crystal	space group	system	theory	remark	result	lab value
quaternary Heusler MnCoRhSn	-	-	the study of a magnetic slab (r2SCAN)	-	calculated gap in the insulating spin channel at the face 0.00 eV	-
Ca7V3N9	#11	(101) facet	r²SCAN	-	surface energy 0.9 J/m²	-
AgCdInS3	C2221	(011) surface	r2SCAN+rVV10	-	surface energy 0.6 J/m²	-
YTe3	#63	-	rev-vdW-DF2	-	magnetic moment 0.0 μB per atom	-
Be8Sn7GeAs16	I-4	(102) surface	r²SCAN	may be polar	surface energy 0.9 J/m²	-
MgIn2S4	#91	(001) facet	r²SCAN	-	surface energy 0.6 J/m²	-
GeSe2	#43	-	DD-r2SCANH with spin-orbit coupling	-	calculated band gap 2.8 eV	GeSe2 (amorphous): optical gap 2.2 eV (optical absorption)
ZrNi4Au	F-43m	-	r²SCAN	the magnetic order is undecided	magnetic moment 0.1 μB per atom	-
Nb6RhPd	Pm-3	(221) surface	r²SCAN	-	work function 3.9 eV	-
VFeH	#51	-	r²SCAN	-	volume 9 Å³ per atom	-
MgHg2Te3	#9	-	HSE	-	calculated least direct gap 0.99 eV; calculated band gap with spin-orbit coupling 0.70 eV	-
Ba(VO)2(PO4)2	#9	-	r2SCAN+U	-	formation energy -2.7 eV per atom	-
3R-AgInO2	-	-	r2SCAN+rVV10	-	bulk modulus 132 GPa	-
BaGa4O7	#15	Bi_{Ga} center	the study of a defect in HSE06 (with r2SCAN's lattice and size correction)	-	defect's donor level by HSE06, below the conduction-band bottom 3.31 eV; defect's deepest level by HSE06, from the nearer band edge 0.99 eV	-
V20PtSi4C7	#35	(001) facet	r²SCAN	-	surface energy 2.4 J/m²	-
SrCa5O6	C2/m	-	DFT-LDA	-	density 3.91 g/cm³; energy above competing phases 19 meV/atom	-
MnFe5Ge3	#162	-	r²SCAN	-	shear modulus 29 GPa; Young's modulus 80 GPa	-
ScGa(PO4)2	#26	-	r2SCAN+U	-	volume 12 Å³ per atom	-
ordered Cd0.25Zn0.75Te	#215	Li_{i} center	r2SCAN+rVV10	-	volume that one added Li atom takes up 20.7 Å³; change of the cell's net moment with one Li atom added 0.00 μB	-
eulytine (Bi4Si3O12)	-	-	r2SCAN+rVV10	-	bulk modulus 73 GPa	-
Cs4TlBi3	#25	-	r2SCAN+rVV10	-	density 5.65 g/cm³; energy above competing phases 40 meV/atom; cohesive energy 2.10 eV/atom; states at Fermi level 0.22 per eV per atom	-
ordered Cd0.5Zn0.5S	#115	N_{S} center	the study of a defect (r2SCAN, against HSE06's band edges)	-	defect's formation energy in mid-gap, under the growth that favours it 2.54 eV	-
InGaTe3	Cc	-	HSE06+D3	-	volume 32 Å³ per atom	-
Ti5NbC3	#12	(132) facet	r²SCAN	-	surface energy 2.0 J/m²	-